Simulation summary

Crystal; Case; Theory; Remark; Result
Ru(0001)/m-Hf0.5Zr0.5O2(001) (P21/c)/Ru(0001) capacitor under short-circuit boundary conditions; 8 cation planes thick, ordered alloy, clamped to the polar phase's lattice, twofold axis a along the polar phase's long axis, hcp Ru strained to fit the film, abrupt single-domain model; PBEsol on r2SCAN+rVV10 geometries; "the same calculation in HSE06 missed its lab check; the electrode is strained by up to 5.9%"; "conduction band offset from the electrode Fermi level, mean of both interfaces 1.04 eV; hole barrier height averaged over both interfaces 2.75 eV"
a shorted capacitor of tetragonal (P4mm) BaTiO3 (001) between RuO2-ended SrRuO3(001) electrodes; 9 cation planes thick, ending in BaO, cubic perovskite SrRuO3 strained to fit the film, abrupt single-domain model, polarity named as it started; PBEsol with a finer k-mesh on r2SCAN+rVV10 geometries; "the same calculation in HSE06 missed its lab check; the film is so thin that its interfaces distort its middle; the film lost most of its polarization as it relaxed"; "electron injection barrier at the electrode from which the polarization points away 0.47 eV; electron barrier Φe at the interface with positive bound polarization charge 0.41 eV; hole barrier height for polarization directed away from the interface 1.31 eV; hole injection barrier at the electrode to which the polarization points 1.37 eV"